DFT results

Formula, Symmetry, Case, Method, Remark, Result, measured
monoclinic Sn2S3Se, "C2/m, #12", "sheet, 1-layer", r²SCAN+D3(BJ), -, electron affinity 5.23 eV, -
trigonal GaAlP2 (gallium aluminum phosphide), "P3m1, #156", "neutral vacant Al site (Va_{Al}), 36-site supercell, all Δμ = 0 relative to the elemental phases", DFT-PBE, -, formation energy 4.87 eV, -
InOBr, Pmmn, "S substituting for Br, 25% S", DFT (LDA), -, net spin moment of the cell 1 μB; largest spin moment on one atom 0.547 μB, -
rhombohedral GeBiSbTe4, "R3m, #160", "Se substitutional on Te (Se_{Te}) (next to 3 Bi), substitution level 1/16", r²SCAN+rVV10, -, substitution energy -0.21 eV, -
monoclinic InGa4As5 (indium gallium arsenide), "Cm, #8", "neutral vacant As site (Va_{As}) (site 2 of 5), simulation box of 30 atoms", DFT-r2SCAN, -, largest spin moment on one atom 0.072 μB, -
orthorhombic silver sulphate(0 0 1) surface, "Fddd, #70", film thickness 15.3 Å, LAK, -, electron affinity 4.75 eV, -
hexagonal intermetallic LiHg3, "P63/mmc, #194", "Ag substitutional on Li (Ag_{Li}), +1.2% biaxial strain in the (0001) plane, 1/6 doping", AM05, -, density of states within about 0.4 eV of the Fermi level 0.259 states/eV per atom, -
rock-salt NaF, Fm-3m, "(110) surface, 11.3 Å film", DFT-r2SCAN, -, calculated smallest direct gap 5.827 eV, bulk NaF (Fm-3m): band gap = 11.5 eV (approximate value)
eta2-AlCu, C2/m, "(100) surface, 8.8 Å film", PET-OMAD-S (machine-learned potential), -, surface energy 1.44 J/m2, -
Y2ScAl3N6, C2/m, -, DFT-PBE, -, density 4.840 g/cm³; mean distance to the nearest neighbour 2.148 Å; lattice constant a 5.474 Å; lattice constant b 9.561 Å; lattice constant c 5.386 Å; β of the conventional cell 109.3 °, -
trigonal Tl2CO, "P3m1, #156", -, DFT (LDA), -, density of states within about 0.2 eV of the Fermi level 0.231 states/eV per atom, -
cubic Na3Bi (sodium bismuthide), "Fm-3m, #225", "(1 1 0) surface plane, film thickness 8.1 Å", DFT-r2SCAN, -, surface energy 0.43 J/m2, -
SiGe2C, P-4m2, -, DFT (LDA), -, volume 15.7 Å³/atom, -
monoclinic Ga4Te3S, "Cm, #8", -, r²SCAN+D3(BJ), -, calculated band gap 0.91 eV, -
tetragonal PdNiGe (palladium nickel germanide), "P4/nmm, #129", "(0 0 1) surface plane, film thickness 12.6 Å", DFT-PBE, -, surface energy 1.03 J/m2, -
hexagonal MoSeTe, "P63mc, #186", -, GLLB-SC, -, hole mass (harmonic mean over directions) 1.157 m_e, -
monoclinic Hf2Si3C5, "Cm, #8", "Ta substitutional on Hf (Ta_{Hf}) (site 1 of 2), substitution level 1/6", DFT-PBE, doubtful: it relaxed to a cell whose proportions differ from the given one's by over 8%, substitution energy 0.54 eV, -
monoclinic SiGeN2O(1 0 0) surface, "P21, #4", film thickness 19.3 Å, HSE06@PBE, -, ionization energy 7.77 eV, -
rhombohedral Sc2GaAlO6 (scandium gallium aluminum oxide), "R3, #146", -, SevenNet-0+D3(BJ) (machine-learned potential), -, formation energy -3.07 eV/atom, -
orthorhombic TiWO5 (titanium tungsten oxide), "Pmn21, #31", "(1 0 0) surface plane, film thickness 9.4 Å", WC, doubtful: it includes the strain energy of another functional's geometry, surface energy 0.81 J/m2, -
rhombohedral Al4HfZrC5 (aluminum hafnium zirconium carbide), "R3m, #160", "neutral Hf antisite on the Al site (Hf_{Al}) (site 2 of 4), 33-site supercell, all Δμ = 0 relative to the elemental phases", DFT (LDA), doubtful: it includes the strain energy of another functional's geometry, formation energy -0.58 eV, -
monoclinic GeSi2N4(0 1 0) surface, "P21/m, #11", film thickness 4.4 Å, HSE03, -, ionization energy 6.46 eV, -
MoS2 (molybdenum disulphide), -, "I substitutional on S (I_{S}) in a sheet, doped with 7.14% iodine", HSE03, -, calculated widest gap near the Fermi level 1.373 eV; calculated gap between filled and empty levels 0.000 eV; net spin moment of the cell 1 μB; largest spin moment on one atom 0.353 μB, -
monoclinic HfZrS2Se2, "Cm, #8", -, PET-OMAD-S+D3(BJ) (machine-learned potential), -, volume 21.5 Å³/atom, -